Simulation summary

With r2SCAN on r2SCAN+rVV10 geometries, we obtain for a surface Ti atom (bonded to 8 Si, and to Cl of the adsorbate; 0.1 Å above the adsorbate-free surface's top heavy atom; one of 3 alike) beside intact adsorbed BCl3 on clean C54-TiSi2(001) (coverage 0.64 per nm²) (remark: the thin slab distorts; the surface is metastable, as it has a lower form) a Bader charge of Ti (ground state) of 1.30 e and a Bader charge of Ti (with the core hole, counting its charge) of 0.90 e. With r2SCAN on r2SCAN+rVV10 geometries, we obtain for a surface Ti atom (bonded to 5 N, and to Xe of the adsorbate; 0.1 Å below the adsorbate-free surface's top heavy atom) beside reacted XeF2 (split into Xe (on Ti) and 2 × F (on Ti)) on pristine TiN(100) (coverage 0.86 per nm²) (remark: other products may be lower) a Bader charge of Ti (ground state) of 1.82 e and a Bader charge of Ti (with the core hole, counting its charge) of 1.45 e. With r2SCAN meta-GGA, we obtain for a hydrogen interstitial defect complexed with a titanium vacancy defect (H_i–Vac_Ti) in anatase titania (space group I41/amd) (charge -3) a Bader charge of Ti (one atom 4.3 Å from the defect's centre) of 2.29 e. With r2SCAN meta-GGA, we obtain for a Ti atom (bonded to 2 O at 1.74 to 1.86 Å and 2 N at 1.96 to 2.00 Å; 1.6 Å from the defect's centre; 1.0 Å outside the electrode's outer plane) at a Ti vacancy (in the electrode's outer plane) in a stack of TiN(001)/a-HfO2/TiN(001) stack with 5.2 extra O atoms per nm² (remark: one small model of the interface; the stack has a lower, rebuilt form; atoms move off their sites) a Bader charge of Ti (ground state) of 2.19 e.